Simulation summary

| formula | symmetry | case | functional | result |
|---|---|---|---|---|
| MoY3N5 | Pbcm, #57 | - | DFT-r2SCAN | crystal density 4.96 g/cm³; energy above the convex hull of competing phases 123 meV/atom; E_coh 6.03 eV/atom |
| AlMnSc2B2 | Cm, #8 | - | DFT-r2SCAN | maximum magnetic moment on an individual atom 3.91 μB; volume magnetization μ0M 0.00 T; unsigned degree of spin polarisation at EF 0.00 %; energetic preference for ferromagnetism over the lowest-lying alternative ordering -27 meV per magnetic atom |
| MnSr2OS3 | P1, #1 | - | DFT-r2SCAN | crystal density 3.69 g/cm³; energy above the convex hull of competing phases 90 meV/atom; E_coh 4.63 eV/atom |
| CoFeSb | F-43m, #216 | - | DFT-r2SCAN | maximum magnetic moment on an individual atom 3.12 μB; volume magnetization μ0M 0.97 T; unsigned degree of spin polarisation at EF 100 %; energetic preference for ferromagnetism over the lowest-lying alternative ordering 127 meV per magnetic atom |
| Gd2MoO5 | C2/m | - | DFT-r2SCAN | mean atomic volume 13.7 A^3/atom |
| Fe2Bi4O9 | R3, #146 | - | DFT-HSE06 | computed bandgap energy 3.03 eV |
| CaCO3 (calcium carbonate) | P21/c, #14 | - | DFT-r2SCAN | net magnetic moment μ 0.00 Bohr magnetons per atom |
| AlInO | Imma, #74 | - | DFT-r2SCAN | crystal density 5.00 g/cm³; energy above the convex hull of competing phases 699 meV/atom; E_coh 4.08 eV/atom; DOS at EF 0.21 per eV per atom |
| Al4Pd2Fe | R-3m, #166 | - | DFT-r2SCAN | formation energy -0.61 eV/atom |
| ordered Hf0.5Ti0.5Mn2 | F-43m, #216 | no spin | DFT-r2SCAN | formation energy 0.06 eV/atom |
| Ba2AgScO4 | P4/mmm | - | DFT-r2SCAN | crystal density 5.71 g/cm³; energy above the convex hull of competing phases -12 meV/atom; E_coh 5.49 eV/atom |
| Ni24Mn3Ge5 | Pm-3m, #221 | - | DFT-r2SCAN | compression modulus 199 GPa |
| MgBaO2 | C2/c, #15 | no spin | DFT-r2SCAN | mean atomic volume 16.6 A^3/atom |
| ZnMn3 | P4/nmm, #129 | - | DFT-r2SCAN | compression modulus 85 GPa |
| Sn2PO4 | C2 | - | r2SCAN+rVV10 | mean atomic volume 17.2 A^3/atom |
| Y6O10 | C2/m, #12 | - | DFT-r2SCAN | crystal density 5.38 g/cm³; energy above the convex hull of competing phases 45 meV/atom; E_coh 6.91 eV/atom |
| In6B | P-1, #2 | - | DFT-r2SCAN | mean atomic volume 24.3 A^3/atom |
| TiTeF8 | P212121, #19 | - | r2SCAN+rVV10 | crystal density 3.89 g/cm³; energy above the convex hull of competing phases 9 meV/atom; E_coh 4.41 eV/atom |
| NiCuCaTe3 | P3, #143 | - | DFT-r2SCAN | formation energy -0.68 eV/atom |
| Y6FeNi | P21/m | - | DFT-r2SCAN | net magnetic moment μ 0.00 Bohr magnetons per atom |
| Ir4Co13B2 | Cmmm, #65 | double counting: fixed, bands: pbesol, kelvin: 600 | PBEsol+DMFT at 600 K with a fixed double counting | spectral weight on magnetic ions normalised to the total at the poorer edge of the DMFT energy gap, assigned 0 if there is no gap or a broad band sets it 0.00 %; DMFT lasting moment m averaged over the Co sites 1.16 μB |
| BiB3O6 (bismuth triborate) | C2, #5 | - | r2SCAN+rVV10 | formation energy -2.33 eV/atom |
| Ac2NiCrO6 | C2/m | - | r2SCAN+U | mean atomic volume 12.3 A^3/atom |
| Bi2YSbTe6 | F222, #22 | - | r2SCAN+rVV10 | crystal density 6.48 g/cm³; E_coh 3.27 eV/atom |